Calculated properties

| crystal | space group | method | remark | result |
|---|---|---|---|---|
| TiNb5C3 | P31m, no. 157 | SevenNet-0 (machine-learned potential) | - | formation energy -0.57 eV per atom |
| MnCo4Al2In | Pmmm, no. 47 | AM05 | doubtful: it includes the strain energy of another functional's geometry | formation energy -0.23 eV per atom |
| TaGaSCl4 | C2, no. 5 | rVV10 | - | hole mass (harmonic mean over directions) 0.700 m_e; shear modulus (Hill average) 6.84 GPa; Young's modulus (Hill average) 18.29 GPa; Poisson's ratio (Hill average) 0.336 |
| LuAgS2 | C2 | r²SCAN | - | mean distance from the Lu site to its 6 nearest neighbours 2.687 Å |